DFT results

compound & system & method & remark & result & expt. \\
\hline
wurtzite Al$_{0.83}$Sc$_{0.17}$N doped with O (6.25% of anion sites), charge-compensated by cation vacancies (2.08% of cation sites) & stress-free, Al$_{39}$Sc$_{8}$N$_{45}$O$_{3}$ SQS supercell, one configuration & r2SCAN & not checked against measurements & lattice constant a 3.185 Å; lattice parameter c 4.989 Å & - \\
Al$_{0.75}$Sc$_{0.25}$N in the flat-layer P6_3/mmc-type hexagonal structure (planarity imposed), with Ca on 2.08% and Hf on 2.08% of cation sites & stress-free, Al$_{34}$Sc$_{12}$HfCaN$_{48}$ SQS supercell, one configuration & LDA & not checked against measurements & lattice constant a 3.397 Å; lattice parameter c 4.233 Å & - \\
sphalerite-structure AlN:La (25 at.% of cations) & stress-free, Al$_{36}$La$_{12}$N$_{48}$ SQS supercell, one configuration & r2SCAN+rVV10 & not checked against measurements & lattice constant a 4.651 Å & - \\
fluorite-type AuGa$_{2}$ & - & PBEsol & - & a 6.085 Å & a = 6.06 Å (C1 (fluorite or antifluorite type)) \\
Hf-doped wurtzite GaN with Hf on 12.5% of cation sites and charge-compensating vacancies on 4.17% of cation sites & stress-free, Ga$_{40}$Hf$_{6}$N$_{48}$ SQS supercell, one configuration & HSE06 & not checked against measurements & lattice constant a 3.246 Å; lattice parameter c 5.164 Å & - \\
the 180° domain wall on (11-20) in wurtzite Al0.917Yb0.083N & the armchair inversion boundary, one random arrangement of 240 sites & r2SCAN+rVV10 & - & unit-cell parameter a in the single-domain state 3.155 Å; single-domain lattice constant c 5.025 Å & - \\
Zn/Hf co-doped rocksalt GaN with 16.7% Zn and 16.7% Hf on the cation sites & stress-free, Ga$_{32}$Zn$_{8}$Hf$_{8}$N$_{48}$ SQS supercell, one configuration & r2SCAN & not checked against measurements & lattice constant a 4.314 Å & - \\
wurtzite GaN with Mg on 16.7% of the cation sites and Ti on 16.7% of the cation sites & (0001) film at 0% biaxial strain, one quasi-random Ga32Mg8Ti8N48 cell & r2SCAN+rVV10 & not checked against measurements & lattice constant a 3.229 Å; lattice parameter c 5.176 Å & - \\